Calculated properties

## SrCu3Si2 in P63/mmc, Al substituting for Si, 1 in 12
r2SCAN+rVV10 results
remark: doubtful: it includes the strain energy of another functional's geometry
ΔE<sub>sub</sub>: 0.04 eV

## Ca<sub>2</sub>Mg<sub>2</sub>CuP<sub>3</sub> in P6<sub>3</sub>/mmc, hexagonal, neutral Ca vacancy (V<sub>Ca</sub>), 48-site supercell
r²SCAN results
remark: doubtful
net spin magnetization integrated over the cell: 0.472 Bohr magnetons
largest local magnetic moment (spin contribution): 0.039 Bohr magnetons

## Hf<sub>6</sub>C<sub>3</sub>N<sub>2</sub>O(100) surface in C2/m, monoclinic, film 6.8 angstroms in thickness
r²SCAN results
D(E) averaged from about 0.2 eV below to about 0.2 eV above E<sub>F</sub>: 0.213 states/eV per atom

## InGa<sub>2</sub>As<sub>2</sub>Sb(100) surface in I-4m2, tetragonal, film 4.2 angstroms in thickness
SevenNet-l3i5 (machine-learned potential) results
surface energy σ: 0.40 J/m²

## BaSr<sub>8</sub>MgLa<sub>2</sub> in Imm2, orthorhombic
r²SCAN results
D(E) averaged from about 0.4 eV below to about 0.4 eV above E<sub>F</sub>: 1.526 states/eV per atom
mixing enthalpy with respect to Amm2 BaSr<sub>4</sub>La and Amm2 Sr<sub>4</sub>MgLa: 8.100 meV atom⁻¹

## TiV<sub>4</sub>Mo<sub>3</sub> in P4/mmm, tetragonal
r2SCAN+SOC results
D(E) averaged from about 0.4 eV below to about 0.4 eV above E<sub>F</sub>: 1.209 states/eV per atom

## HfTa<sub>2</sub>Si<sub>2</sub> in P4/mbm, tetragonal, neutral Si vacancy (V<sub>Si</sub>), supercell size: 40 atoms, reference: pure elements
HSE06 results
remark: doubtful: it includes the strain energy of another functional's geometry
formation enthalpy: 2.78 eV

## CaCoTeO<sub>5</sub>(110) surface in C2/c, monoclinic, film 10.1 angstroms in thickness
HSE06 results
avg. NN distance r<sub>NN</sub>: 1.942 Å
film thickness (nucleus to nucleus): 8.564 Å
minimum distance between any two atoms: 1.832 Å

## ZrTiNb<sub>2</sub>Si<sub>8</sub> in C222, orthorhombic
PET-OMat-S (machine-learned potential) results
volume per atom: 15.1 Å3/atom

## Cu<sub>2</sub>MgZnP<sub>4</sub>O<sub>14</sub> in C2, monoclinic
B1WC results
largest local magnetic moment (spin contribution): 0.760 Bohr magnetons

## MgYIr4 in F-43m, neutral Ir-on-Mg antisite, 24-atom cell, from the pure elements
HSE06 results
remark: doubtful: it includes the strain energy of another functional's geometry
formation enthalpy: 2.68 eV

## La<sub>3</sub>Sb<sub>2</sub>S in P-3m1, trigonal, neutral S on the Sb site (S<sub>Sb</sub>), 24-site supercell
MS-PBEl results
D(E) averaged from about 0.4 eV below to about 0.4 eV above E<sub>F</sub>: 0.379 states/eV per atom

## KAuI<sub>4</sub> (potassium tetraiodoaurate) in P2<sub>1</sub>/c, monoclinic, (001) facet, film 13.5 angstroms in thickness
PBEsol results
surface energy σ: 0.12 J/m²

## LaY<sub>2</sub>ScP<sub>4</sub> in P2/m, monoclinic, Sn dopant on a P site (Sn<sub>P</sub>) (next to 1 La, 2 Sc and 3 Y), 1 out of 16
r2SCAN+SOC results
ΔE<sub>sub</sub>: 2.86 eV

## Zr2WGe2 in P4/mbm, Nb substituting for Zr, 1 in 12
mBEEF results
D(E) averaged from about 0.4 eV below to about 0.4 eV above E<sub>F</sub>: 0.376 states/eV per atom

## CuCo<sub>2</sub>Te<sub>4</sub> in I4<sub>1</sub>/amd, tetragonal, P dopant on a Te site (P<sub>Te</sub>), 1 out of 16
HISS results
D(E) averaged from about 0.4 eV below to about 0.4 eV above E<sub>F</sub>: 0.238 states/eV per atom

## BaAsP2 in P-1
HSE06 results
G<sub>Hill</sub>: 24.12 GPa
VRH-averaged elastic modulus E: 60.78 GPa
mixing enthalpy with respect to C2/m BaP<sub>3</sub> and C2/m BaAs<sub>3</sub>: 11.95 meV atom⁻¹
Poisson's ratio (Hill): 0.260
polycrystalline P-wave velocity: 4.103 km/s
polycrystalline shear wave velocity: 2.337 km/s

## Ba<sub>6</sub>ZrS<sub>8</sub> in Fm-3m, cubic, neutral S vacancy (V<sub>S</sub>) (6-fold site), supercell size: 30 atoms, reference: pure elements
MS1 results
remark: doubtful: it includes the strain energy of another functional's geometry
formation enthalpy: 5.01 eV

## TaRuCo<sub>2</sub> in I4/mmm, tetragonal
HSE06 results
calculated energy band gap: 0.00 eV

## HfZrCuSi<sub>4</sub>(001) surface in Cmcm, orthorhombic, film 3.7 angstroms in thickness
MACE-MPA-0 (machine-learned potential) results
surface energy σ: 1.48 J/m²

## Mg3Hg2Se5 in I-4m2, (100) surface, 8.5 Å film
MS1 results
electron affinity (EA): 4.23 eV

## CaFePN in P4/nmm, (100) surface, 5.4 Å film
HSE06 results
calculated energy band gap: 0.00 eV

## CuO in P42/mmc, Pb substituting for Cu, 1 in 16
HSE06 results
D(E) averaged from about 0.4 eV below to about 0.4 eV above E<sub>F</sub>: 0.338 states/eV per atom

## WPt<sub>5</sub>Zn<sub>4</sub>(110) surface in P4/mmm, tetragonal, film 7.9 angstroms in thickness
r2SCAN+rVV10 results
D(E) averaged from about 0.2 eV below to about 0.2 eV above E<sub>F</sub>: 0.452 states/eV per atom

## CaYPt<sub>2</sub>(110) surface in Fm-3m, cubic, film 7.3 angstroms in thickness
optB88-vdW results
calculated energy band gap: 0.00 eV

## MgPt<sub>6</sub>Al in P4/mmm, tetragonal, neutral Mg on the Pt site (Mg<sub>Pt</sub>) (next to 4 Al and 8 Pt), 32-site supercell
HSE06 results
D(E) averaged from about 0.4 eV below to about 0.4 eV above E<sub>F</sub>: 0.499 states/eV per atom

## Sc<sub>2</sub>GeTe(11-20) surface in P6<sub>3</sub>/mmc, hexagonal, film 4.0 angstroms in thickness
r²SCAN results
calculated direct band gap: 0.544 eV

## CBiO<sub>3</sub> in R-3m, rhombohedral
r2SCAN+D3(BJ) results
calculated energy band gap: 2.09 eV

## CuTi4InSe8 in I-4m2, neutral In-on-Ti antisite, 28-atom cell
r²SCAN results
mean radial displacement of the defect's first coordination shell (positive outward): 0.118 Å
greatest distance moved by any host atom: 0.219 Å

## MgCdTe<sub>2</sub> in Pmn2<sub>1</sub>, orthorhombic
HISS results
calculated energy band gap: 2.66 eV

## MgMnAu2 in Fm-3m
PET-OMat-S (machine-learned potential) results
enthalpy of formation: -0.34 eV/atom

## quaternary Heusler CrFeCoGe(110) surface, film 6.0 angstroms in thickness
PBEsol results
remark: doubtful
surface energy σ: 2.19 J/m²